Computed values

Crystal; Space group; Case; Functional; Computed Eg [eV]
ZnIn2Te2Se2; C2; -; PBEsol; 0.59
intermetallic YAu2In; Fm-3m; keeping the ZrAu2In lattice; HISS; 0.00